α-cristobalite SiO2(101) with 4.9 single silanols per nm², band of the O-H stretch of weakly hydrogen-bonded OH bonded to Si (one mode per cell) at the reacting site after the step O-SiMe3* + SiH2Cl2 → O-SiH2Cl* + SiMe3Cl (earlier: SiMe3(NMe2) binds at O-H and loses NMe2 as HNMe2), 1.6 nm² cell by r2SCAN+rVV10 (remark: such values missed their lab check in r2SCAN+rVV10; the product may have lower forms; rough for a hydrogen-bonded group) -> anharmonic wavenumber (Morse estimate) 3547 cm-1